cuprostibite (dicopper antimonide) by rSCAN => electronic DOS in a window of about ±0.4 eV centered on the Fermi energy 0.283 states/eV per atom
strontium titanium iridium sulfide (Sr$_{2}$TiIrS$_{6}$) [#87] by DFT (LDA) (remark: doubtful: it includes the strain energy of another functional's geometry) => enthalpy of formation -1.34 eV per atom
GaAlNP [#160] by PBEsol+D3(BJ) => single-crystal elastic constant C44 48.27 GPa, Poisson's ratio (Voigt–Reuss–Hill average) 0.287, empirical-model Hv 8.607 GPa, longitudinal sound velocity v$_{l}$ (polycrystalline) 6.952 km s⁻¹, isotropic aggregate V$_{S}$ 3.800 km s⁻¹, Debye characteristic temperature from elastic data 512.7 K
yttrium oxyorthogermanate [#15], (100) in-plane biaxial strain of -1.2% by DFT-PBEsol => d$_{max}$ from Y to its first coordination shell 2.539 angstrom, out-of-plane strain ε$_{⊥}$ for the (100) orientation 0.662 %